Calculated properties

formula	symmetry	theory	result
Mn2Pd3Sb	P-3m1	r²SCAN	Bader volume averaged over Mn sites 11.7 Å3; Bader volume averaged over Pd sites 18.1 Å3; Bader volume averaged over Sb sites 19.0 Å3
Y2TiVO6	P21/c	r2SCAN+U	Bader volume averaged over Y sites 12.1 Å3; Bader volume averaged over Ti sites 6.7 Å3; Bader volume averaged over V sites 9.2 Å3; Bader volume averaged over O sites 12.4 Å3
intermetallic YPd3Zn9	C2/m, No. 12	r²SCAN	Bader volume averaged over Y sites 15.9 Å3; Bader volume averaged over Pd sites 18.3 Å3; Bader volume averaged over Zn sites 14.6 Å3
SrLa4Te5 (strontium lanthanum telluride)	I4/mmm, No. 139	r2SCAN+rVV10	Bader volume averaged over Sr sites 19.7 Å3; Bader volume averaged over La sites 25.0 Å3; Bader volume averaged over Te sites 44.4 Å3
LaPdPtGe2 (lanthanum palladium platinum germanide)	P4/nmm, No. 129	r²SCAN	Bader volume averaged over La sites 21.3 Å3; Bader volume averaged over Pd sites 19.9 Å3; Bader volume averaged over Pt sites 23.4 Å3; Bader volume averaged over Ge sites 16.4 Å3
intermetallic YPtZn2Ga	Imm2, No. 44	r²SCAN	Bader volume averaged over Y sites 15.7 Å3; Bader volume averaged over Pt sites 25.6 Å3; Bader volume averaged over Zn sites 16.3 Å3; Bader volume averaged over Ga sites 16.8 Å3
NpNi2Si2 (neptunium nickel silicide)	I4/mmm, No. 139	r²SCAN	Bader volume averaged over Np sites 19.4 Å3; Bader volume averaged over Ni sites 13.2 Å3; Bader volume averaged over Si sites 14.8 Å3
intermetallic Sr3NiGa2	Pnma, No. 62	r²SCAN	Bader volume averaged over Sr sites 24.0 Å3; Bader volume averaged over Ni sites 25.4 Å3; Bader volume averaged over Ga sites 41.1 Å3